crystal; symmetry; case; theory; remark; first-peak true stress of the perfect crystal in biaxial tension [GPa]; biaxial engineering strain at peak stress [%]
AlAs; #216; in biaxial tension in (110), equal strains in the plane, free along its normal; PBEsol; not checked against measurements; 13.5; 18